When the (F_{C}–P_{C}) defect complex in 4H-SiC (4H polytype, charge +1, spin 1/2, on the quasi-cubic site of C and the quasi-cubic site of C, about C1 symmetry, nucleus: C with 4 Si at 1.86 to 1.90 Å, 1.86 Å from the atom with the most spin) is calculated with hybrid DFT (HSE06), the principal ¹³C hyperfine value (smallest in size) is 33.0 MHz, the principal ¹³C hyperfine value (middle in size) is 34.5 MHz, the principal ¹³C hyperfine value (largest in size) is 48.0 MHz and the core-polarization part of the isotropic ¹³C hyperfine coupling is -3.51 MHz.
When O on C's site next to a vacancy of C in C (space group Fd-3m) (charge +1, spin 1/2, about Cs symmetry, nucleus: C with 4 C at 1.54 to 1.56 Å, 4.4 Å from the atom with the most spin) is calculated with hybrid DFT (HSE06) (remark: may be spin-contaminated), the principal ¹³C hyperfine value (smallest in size) is -16.6 MHz, the principal ¹³C hyperfine value (middle in size) is -16.8 MHz, the principal ¹³C hyperfine value (largest in size) is -27.1 MHz and the core-polarization part of the isotropic ¹³C hyperfine coupling is 3.63 MHz.
When the (C_{Ge}–N_{Ge}) defect complex in Ge (at the measured lattice, charge 0, spin 1/2, about C3v symmetry, nucleus: C with 3 Ge at 1.99 Å, part of the defect and with the most spin) is calculated with hybrid DFT (HSE06), the principal ¹³C hyperfine value (smallest in size) is 44.9 MHz, the principal ¹³C hyperfine value (middle in size) is 44.9 MHz, the principal ¹³C hyperfine value (largest in size) is 214 MHz and the core-polarization part of the isotropic ¹³C hyperfine coupling is -68.6 MHz.